Calculated properties

[r2SCAN+rVV10] polar orthorhombic Pca2₁ Hf0.5Zr0.5O2 with Al on an Hf site paired with a vacant O site at the 180° domain wall on (100), tetragonal mode changes sign, polar-layer registry maintained, [001] cation ordering in alternating layers, defect charge +1, coordinates (0, 0, 0) and (-0.25, -0.25, -0.25) referred to the paraelectric parent cell, 3-fold coordinated oxygen position, one complex in 51 Å² of wall (remark: the defect changes its form as the wall passes): minimum Al bond length in the lower-energy domain = 1.81 Å, q_Bader(Al) in the preferred domain = 2.58 e